DFT results

- Nb3W2Mo2 (space group R-3m), (10-11) surface, 7.7 Å film: HSE calculated band gap 0.00 eV
- SrPbSe2 (space group R-3m, no. 166), (11-20)-oriented surface, 4.4 Å thick film: HSE calculated band gap 3.06 eV
- Li2PbGeSe4 (space group I-42m), (100) surface, 6.8 Å film: optPBE-vdW calculated band gap 1.77 eV
- WMo3C4 (space group Pmn21, no. 31), (100)-oriented surface, 5.8 Å thick film: r²SCAN calculated band gap 0.00 eV
- TiWCu (space group P4/nmm, no. 129), (100)-oriented surface, 7.8 Å thick film: DFT-LDA calculated band gap 0.00 eV
- MnPt7Si2 (space group I4/mmm, no. 139), (100)-oriented surface, 5.9 Å thick film: HSE12s (remark: not the ground state) calculated band gap 0.00 eV
- LaCN2F (space group P21/m, no. 11), (110)-oriented surface, 9.4 Å thick film: HISS calculated band gap 4.85 eV
- Sr2Ir2Si (space group C2/c, no. 15): GGA-PBEsol calculated band gap 0.00 eV
- L12 Pd3Sn (space group Pm-3m): HSE calculated band gap 0.00 eV
- PdNiSn2 (space group P-3m1), (11-20) surface, 8.0 Å film: optB86b-vdW calculated band gap 0.00 eV
- double perovskite MgLa2ZrO6: HISS+SOC calculated band gap 6.81 eV
- Al2PAs (space group Pca21, no. 29), (100)-oriented surface, 3.4 Å thick film: sX-LDA calculated band gap 2.30 eV
- Y2Co2Ga (space group P4/mbm, no. 127): HISS (remark: doubtful: it relaxed to a cell whose proportions differ from the given one's by over 8%) calculated band gap 0.00 eV
- MgHf2Ni2 (space group P4/mbm, no. 127), (100)-oriented surface, 10.8 Å thick film: HSE calculated band gap 0.00 eV
- Hf3Co2Cu (space group P4/mmm, no. 123), (110)-oriented surface, 8.9 Å thick film: HSE calculated band gap 0.00 eV
- SrAl2Te4, (100) film, about 12 Å thick (on the ordered crystal's own axes), with Se for the outermost Te: HSEsol calculated band gap 2.64 eV